Within RPBE, the (10-11) face of HfZrN (#156) (remark: on the HfN side of (10−11), next to Hf and Zr) is found to have a barrier to splitting adsorbed N2 in RPBE of 0.42 eV and an energy of N2's fragments side by side in RPBE of -4.99 eV. The (20-21) surface of Ti6GaSi (P-6m2) was studied in RPBE (remark: on the Ti3Si side of (20−21), next to Ti), where its barrier to splitting adsorbed N2 in RPBE equals 0.19 eV and its energy of N2's fragments side by side in RPBE equals -6.14 eV.